Simulation summary

At the r2SCAN meta-GGA level, an O vacancy near the interface in Hf0.5Zr0.5O2/SiO2/Si(001) (4.6 Å into the amorphous Hf0.5Zr0.5O2 from interface 2, the first interface of SiO2 with Hf0.5Zr0.5O2, at a site bonded to 2 Hf + 1 Zr) (remark: one site in one model; shallow levels aren't counted; a lower structure may be missing) shows a charge state stable for all Fermi levels in the Si band gap of 2 e.

According to HISS, an O dangling bond (backed by one Si) with added CH3 near the interface of SiO2 on Si(001) (model 2) (3.8 Å into the amorphous SiO2 from interface 2) (remark: one site in one model; shallow levels aren't counted; a lower structure may be missing) has a charge state stable for all Fermi levels in the Si band gap of 0.00 e.

At the HSE06 hybrid DFT level, B-for-Si substitution near the Si4O5N2/Si(001) interface (1.5 Å into the amorphous Si4O5N2 from interface 2, at a site bonded to 1 N + 3 O) (remark: one site in one model; shallow levels aren't counted) shows a charge state stable for all Fermi levels in the Si band gap of -1 e.

At the HISS level, a Si dangling bond (backed by two Si and one O) with added H near the interface of HfSiO4 on Si(001) (0.7 Å into the Si from interface 1, the upper (001) face of Si against HfSiO4) (remark: one site in one model; shallow levels aren't counted; a lower structure may be missing) shows a charge state stable for all Fermi levels in the Si band gap of 0.00 e.